DFT results

Q: What does r2SCAN give for a dilute Ga impurity in Zr5BN4 in I4/m?
A: The E_sol(Ga_N) is 2.33 eV, the solution energy of Ga on the N site at saturation is 3.66 eV and the change in supercell volume on replacing one nitrogen atom with gallium is 14.8 Å^3.